Formula  Symmetry  System  Functional  Remark  Specific surface energy [J/m²]  experimental value
(001) Ta₃Te surface  P2₁/m  -  r²SCAN  -  0.0  -
C5H4  P1  (110) surface  r²SCAN+rVV10  -  0.1  -
(101̄0) Cd₂PbAs₂ surface  P3̄m1  -  r²SCAN+rVV10  -  0.6  -
(100) Cu₇MnFe₁₀O₂₄ surface  C2/m  -  r²SCAN  may be polar  1.2  -
KTiTe2  R-3m  (11-20) surface  r²SCAN  -  0.3  -
In6IrO12  R-3  (0001) surface  r²SCAN  -  0.8  -
magnesium thioaluminate (MgAl₂S₄)  Fd3̄m  (311)-oriented surface  r²SCAN  -  0.7  -
(211) Rh2O3(II)-type ferric oxide surface  -  -  r²SCAN+U  -  1.3  Fe2O3 (R-3c): mean surface energy 1.357 J/m²